Simulation summary

According to r²SCAN+rVV10, a neutral Ga-on-Cr antisite in TaCrGaC (space group P-6m2) (32-atom cell) has a DOS within ~0.4 eV of E_F of 0.382 states/eV per atom, a spin polarisation near the Fermi level of 27.17 % and a maximum local spin moment of 1.979 μB. According to LDA, ScS (space group #194) has a DOS within ~0.4 eV of E_F of 0.609 states/eV per atom. According to rev-vdW-DF2, a neutral Pt-on-Hf antisite in Hf2V3Pt (space group R-3m) (24-atom cell) has a DOS within ~0.4 eV of E_F of 1.068 states/eV per atom. At the rVV10 level, HfMn2Al4 (space group #139) shows a DOS within ~0.4 eV of E_F of 0.698 states/eV per atom, a spin polarisation near the Fermi level of 10.05 %, a maximum local spin moment of 2.169 μB, a MAE (positive for easy axis) of 0.036 meV/atom, a MCA energy density (+ easy axis, − easy plane) of 0.380 MJ/m³ and a local orbital moment on the most magnetic species of 0.062 μB. At the r2SCAN level, a tin dopant on a bismuth site in Ba2Bi (space group #139) (10% Sn) shows a DOS within ~0.4 eV of E_F of 0.449 states/eV per atom. According to LDA, Y3PdZn3Ge2 (space group #157) has a DOS within ~0.4 eV of E_F of 0.409 states/eV per atom. At the BEEF-vdW level, Ba6Mg2In (space group #69) shows a DOS within ~0.4 eV of E_F of 1.103 states/eV per atom. At the optB88-vdW level, Ni5SnGe (space group #123) (remark: doubtful: the average over energy may be far from the value at the Fermi level itself, and can even change the other way) shows a DOS within ~0.4 eV of E_F of 0.489 states/eV per atom. According to MS-B86bl, a cadmium dopant on a gold site in Sc4Ir2Au (space group #166) (1 in 4) has a DOS within ~0.4 eV of E_F of 0.572 states/eV per atom. According to PBEsol, a neutral nitrogen interstitial defect in Ta2V3Mo (space group #166) (24-atom cell) has a DOS within ~0.4 eV of E_F of 0.625 states/eV per atom. At the rVV10 level, a bismuth dopant on a tellurium site (site 3 of 3) in HfZr2Se3Te3 (space group #156) (1 in 12) shows a DOS within ~0.4 eV of E_F of 0.320 states/eV per atom. According to AM05, MgLu2Ge2 (space group P4/mbm) has a DOS within ~0.4 eV of E_F of 0.300 states/eV per atom.